First-principles data

crystal	system	theory	remark	thermodynamically stable charge state with EF at the 4H-SiC valence band maximum [e]	thermodynamically stable charge state with the Fermi level at the 4H-SiC CBM [e]
a Si vacancy near the interface of SiO2 on 4H-SiC(1-100)	5.6 Å into the 4H-SiC from interface 2, at a site bonded to 4 C	HISS	one site in one model; shallow levels aren't counted; the defect moves or rebonds away from this site	2	-3